amorphous Ga-Zn mixed oxide with a molar Ga-to-Zn ratio of 1:5, Ga atom (bonded to 4 O; 3.93 Å from the defect) at an O vacancy holding one H (charge -1; as H on metal; the missing O was bonded to 4 Zn; nearest metals Zn at 1.9 Å, Zn at 2.0 Å, Zn at 2.1 Å, Zn at 2.2 Å and Zn at 3.4 Å) / LAK on r²SCAN geometries (remark: such values missed their lab check; a learned potential made the glass; it may ionize in a larger cell; metals trap two of the electrons, and in HSE06 such forms are almost never as stable as charge +1) / ⁷¹Ga QCC (C_Q) 12.7 MHz
amorphous In-Ga mixed oxide with a molar In-to-Ga ratio of 1:2, Ga atom (with a share of the trapped electrons; neighbours O at 1.85, 1.92 and 1.92 Å; nearest metal In at 2.57 Å; 5.11 Å from the defect) at an O vacancy holding one H (charge -1; as H on metal; the missing O was bonded to 1 In and 3 Ga; nearest metals Ga at 1.4 Å, Ga at 2.0 Å, Ga at 2.3 Å, In at 3.1 Å and Ga at 3.3 Å) / r²SCAN (remark: such values missed their lab check; a learned potential made the glass; metals trap two of the electrons, and in HSE06 such forms are almost never as stable as charge +1) / ⁷¹Ga QCC (C_Q) -23.1 MHz / quadrupolar asymmetry parameter η_Q 0.11
amorphous In-Ga mixed oxide with a molar In-to-Ga ratio of 1:1, Ga atom (bonded to 5 O; to 4 O without the defect; 2.67 Å from the defect) at interstitial H (charge +1; as a hydroxyl; nearest metals Ga at 2.5 Å, In at 2.6 Å, Ga at 2.6 Å, Ga at 2.7 Å and In at 2.8 Å) / r²SCAN (remark: such values missed their lab check; a learned potential made the glass; includes a lasting rearrangement of the glass) / ⁷¹Ga QCC (C_Q) 28.3 MHz / quadrupolar asymmetry parameter η_Q 0.54
amorphous Ga-Zn mixed oxide with a molar Ga-to-Zn ratio of 2:1, Ga atom (with a share of the trapped electrons; neighbours O at 1.84, 1.85 and 1.95 Å; nearest metal Ga at 2.43 Å; 1.62 Å from the defect) at an O vacancy (charge 0; the missing O was bonded to 2 Ga and 2 Zn; nearest metals Ga at 1.6 Å, Ga at 1.8 Å, Zn at 2.5 Å, Zn at 2.6 Å and Zn at 2.8 Å) / HSE06 on r²SCAN geometries (remark: such values missed their lab check; a learned potential made the glass) / ⁷¹Ga QCC (C_Q) -20.2 MHz / quadrupolar asymmetry parameter η_Q 0.55
a-InGaZnO (In:Ga:Zn = 1:3:6), Ga atom (bonded to 4 O; 3.73 Å from the defect) at an O vacancy holding one H (charge +1; as H on metal; the missing O was bonded to 1 Ga and 3 Zn; nearest metals Ga at 1.7 Å, Zn at 2.0 Å, Zn at 2.1 Å, Zn at 2.6 Å and Zn at 3.4 Å) / HSE06 on r²SCAN geometries (remark: such values missed their lab check; a learned potential made the glass) / ⁷¹Ga QCC (C_Q) 20.0 MHz
amorphous Ga-Zn oxide (Ga:Zn = 1:1), Ga atom (bonded to 4 O at 1.81 to 1.93 Å), defect-free, quenched sample 8 / HSE06 on r²SCAN geometries (remark: such values missed their lab check; a learned potential made the glass; the sign means little, as η is near 1) / ⁷¹Ga QCC (C_Q) 13.3 MHz
a-InGaZnO (In:Ga:Zn = 3:2:1), Ga atom (bonded to 5 O; 3.13 Å from the defect) at an O vacancy holding one H (charge +1; as H on metal; the missing O was bonded to 1 In, 1 Ga and 1 Zn; nearest metals Ga at 1.8 Å, Zn at 1.9 Å, In at 2.3 Å, Ga at 3.2 Å and Ga at 3.5 Å) / HSE06 on r²SCAN geometries (remark: such values missed their lab check; a learned potential made the glass) / ⁷¹Ga QCC (C_Q) -24.0 MHz
amorphous In-Ga oxide (In:Ga = 1:5), Ga atom (bonded to 5 O; 2.53 Å from the defect) at an O vacancy (charge 0; the missing O was bonded to 1 In and 2 Ga; nearest metals In at 1.4 Å, Ga at 1.5 Å, Ga at 2.5 Å, In at 3.4 Å and Ga at 3.6 Å) / HSE06 on r²SCAN geometries (remark: such values missed their lab check; a learned potential made the glass) / ⁷¹Ga QCC (C_Q) -25.0 MHz
amorphous In-Ga-Zn oxide (In:Ga:Zn = 1:4:1), Ga atom (bonded to 4 O at 1.82 to 1.93 Å), defect-free, quenched sample 6 / HSE06 on r²SCAN geometries (remark: such values missed their lab check; a learned potential made the glass; the sign means little, as η is near 1) / ⁷¹Ga QCC (C_Q) -20.3 MHz
Ga2O3 in the amorphous phase, Ga atom (bonded to 4 O; 3.43 Å from the defect) (the lower in coupling of 2 such) at an O vacancy with one H 2.4 Å away (charge -1; as H on metal; the missing O was bonded to 4 Ga; the metals nearest to the vacant site are Ga at 1.2 Å, Ga at 1.5 Å, Ga at 3.2 Å, Ga at 3.4 Å and Ga at 3.4 Å) / HSE06 on r²SCAN geometries (remark: such values missed their lab check; a learned potential made the glass; metals trap two of the electrons) / ⁷¹Ga QCC (C_Q) -26.7 MHz
amorphous In-Ga-Zn oxide (In:Ga:Zn = 1:2:1), Ga atom (bonded to 4 O; 2.70 Å from the defect) at interstitial H (charge -1; as H on metal; nearest metals Ga at 1.6 Å, Ga at 2.7 Å, Zn at 2.7 Å, Zn at 3.0 Å and Zn at 3.3 Å) / HSE06 on r²SCAN geometries (remark: such values missed their lab check; a learned potential made the glass; usually not the lowest form at this charge) / ⁷¹Ga QCC (C_Q) 17.7 MHz
amorphous In-Ga oxide (In:Ga = 3:1), Ga atom (bonded to 5 O at 1.82 to 2.22 Å), defect-free, quenched sample 7 / HSE06 on r²SCAN geometries (remark: such values missed their lab check; a learned potential made the glass) / ⁷¹Ga QCC (C_Q) 16.6 MHz
a-InGaZnO (In:Ga:Zn = 2:1:3), Ga atom (bonded to 5 O; 3.86 Å from the defect) at an O vacancy holding one H (charge -1; as H on metal; the missing O was bonded to 1 In and 3 Zn; nearest metals Zn at 2.0 Å, Zn at 2.2 Å, In at 2.2 Å, Zn at 2.4 Å and Zn at 3.2 Å) / LAK on r²SCAN geometries (remark: such values missed their lab check; a learned potential made the glass; it may ionize in a larger cell; metals trap two of the electrons, and in HSE06 such forms are almost never as stable as charge +1) / ⁷¹Ga QCC (C_Q) -22.5 MHz
amorphous InGaZnO4 (cooled at 3 K/ps), Ga atom (neighbours O at 1.75, 1.77 and 1.78 Å; nearest metal Ga at 3.07 Å; 2.72 Å from the defect) at an O vacancy (charge +2; the missing O was bonded to 1 Ga and 2 Zn; nearest metals Zn at 2.2 Å, Ga at 2.7 Å, Zn at 2.8 Å, Zn at 3.0 Å and Ga at 3.5 Å) / HSE06 on r²SCAN geometries (remark: such values missed their lab check; a learned potential made the glass; includes a lasting rearrangement of the glass) / ⁷¹Ga QCC (C_Q) 64.8 MHz / quadrupolar asymmetry parameter η_Q 0.18
amorphous Ga-Zn mixed oxide with a molar Ga-to-Zn ratio of 5:1, Ga atom (bonded to 5 O; to 4 O without the defect; 2.92 Å from the defect) at interstitial H (charge +1; as a hydroxyl; nearest metals Ga at 2.3 Å, Ga at 2.4 Å, Ga at 2.7 Å, Ga at 2.9 Å and Ga at 3.0 Å) / r²SCAN (remark: such values missed their lab check; a learned potential made the glass; the sign means little, as η is near 1) / ⁷¹Ga QCC (C_Q) 22.0 MHz / quadrupolar asymmetry parameter η_Q 0.97
amorphous Ga-Zn mixed oxide with a molar Ga-to-Zn ratio of 1:2, Ga atom (with a share of the trapped electrons; neighbours O at 1.83, 1.90 and 1.91 Å; nearest metal Ga at 2.48 Å; 1.43 Å from the defect) at an O vacancy (charge 0; the missing O was bonded to 3 Ga; nearest metals Ga at 1.4 Å, Ga at 1.7 Å, Ga at 2.4 Å, Zn at 3.4 Å and Zn at 3.7 Å) / HSE06 on r²SCAN geometries (remark: such values missed their lab check; a learned potential made the glass; includes a lasting rearrangement of the glass) / ⁷¹Ga QCC (C_Q) -26.6 MHz / quadrupolar asymmetry parameter η_Q 0.57
amorphous In-Ga-Zn oxide (In:Ga:Zn = 2:3:1), Ga atom (bonded to 4 O at 1.85 to 1.95 Å), defect-free, quenched sample 7 / r²SCAN (remark: such values missed their lab check; a learned potential made the glass) / ⁷¹Ga QCC (C_Q) -25.4 MHz / quadrupolar asymmetry parameter η_Q 0.44
a-InGaZnO (In:Ga:Zn = 1:3:2), Ga atom (bonded to 4 O; 3.66 Å from the defect) at an O vacancy holding two H (charge 0; as two H on metals; the missing O was bonded to 2 Ga and 2 Zn; nearest metals Zn at 1.9 Å, Ga at 2.0 Å, Ga at 2.1 Å, Zn at 2.4 Å and Zn at 3.4 Å) / r²SCAN (remark: such values missed their lab check; a learned potential made the glass) / ⁷¹Ga QCC (C_Q) -17.0 MHz / quadrupolar asymmetry parameter η_Q 0.42